DFT results

Calculations on a neutral N self-interstitial in Hf5CrN6 (P2/m, monoclinic) (supercell size: 24 atoms) with DFT (PBEsol) yield a near-Fermi-level density of states (DOS, window half-width ≈ 0.4 eV) of 0.314 states/eV per atom, a spin polarization ratio near the Fermi energy of -5.38 % and a net μ_spin per cell of 3.171 μB.